| compound | space group | case | functional | remark | result |
|---|---|---|---|---|---|
| LaZnGe2 | Cmcm | - | MS-B86bl | - | electronic DOS in a window of about ±0.2 eV centered on the Fermi energy 0.341 states/eV per atom |
| CoPt4Ni3Si8 | #6 | Zn at the Pt position (Zn(Pt)) (site 1 of 4), 1 of 8 replaced | r²SCAN+rVV10 | - | electronic DOS in a window of about ±0.4 eV centered on the Fermi energy 0.266 states/eV per atom |
| Ba2Pt6AlP | #166 | (11-20) slab, thickness t = 9.8 Å | MACE-MPA-0 (machine-learned potential) | - | surface formation energy 0.96 J m⁻² |
| IrPd2Sn4 | - | (10-11) film, roughly 11 angstroms thick, using the ordered phase's crystallographic axes, outermost tin atoms replaced by gallium | r²SCAN | - | electronic DOS in a window of about ±0.2 eV centered on the Fermi energy 0.360 states/eV per atom |
| hexagonal YSi2 | - | - | vdW-DF2 | - | electronic DOS in a window of about ±0.4 eV centered on the Fermi energy 0.534 states/eV per atom |
| LaRhPdP2 | #129 | (100) slab, thickness t = 6.3 Å | r²SCAN | - | electronic DOS in a window of about ±0.2 eV centered on the Fermi energy 0.568 states/eV per atom |
| Mg3BN3 | #194 | Ge at the B position (Ge(B)), dopant: Ge, 16.7% | r²SCAN0 | - | theoretical width of the largest electronic gap close to E_F 2.356 eV; theoretical energy separation between the highest filled and lowest empty states 2.356 eV; net μ_spin per cell 1 μB; maximum site-projected spin moment 0.201 μB |
| NaFeP | #129 | - | PET-OMat-S (machine-learned potential) | - | E_form -0.50 eV per atom |
| Ti2Cu3Al3 | Pmmm | neutral Ti-on-Al antisite (site 1 of 3), 32-atom cell, from the pure elements | SevenNet-l3i5 (machine-learned potential) | - | ΔE_f 0.76 eV |
| Mo3VSe8 | P-6m2 | neutral Mo vacancy (site 2 of 2), 36-atom cell | r²SCAN+rVV10 | - | electronic DOS in a window of about ±0.4 eV centered on the Fermi energy 0.306 states/eV per atom; spin polarisation in the vicinity of the Fermi level 1.42 %; maximum site-projected spin moment 1.116 μB |
| CaMnFeC2 | #43 | - | PBEsol | - | net spin moment 0.05 μB per atom |
| Hf4ZnN2 | #11 | neutral H in an interstitial position (H(i)), 28-atom cell, μ_i = μ_i(pure element) | PBEsol | - | ΔE_f -0.69 eV |
| CaLaN4 | #5 | neutral N monovacancy (V(N)) (site 1 of 2), 24-atom cell, μ_i = μ_i(pure element) | PET-OMAD-S (machine-learned potential) | - | ΔE_f -0.05 eV |
| Mn2CoAl | #216 | Sb at the Al position (Sb(Al)), dopant: Sb, 25% | PBEsol+SOC | doubtful: the moment doesn't fit the electron count, so bands are partly filled on this k-mesh | net μ_spin per cell 28.65 μB; maximum site-projected spin moment 3.143 μB; largest magnitude of the atomic orbital moment μ_L 0.064 μB |
| Au8Zn2Sn | C2/m | - | HSE06 | - | electronic DOS in a window of about ±0.4 eV centered on the Fermi energy 0.217 states/eV per atom |
| PdCrO4 | I41md | (100) surface, 9.5 Å film | r²SCAN | - | vacuum work function 6.30 eV |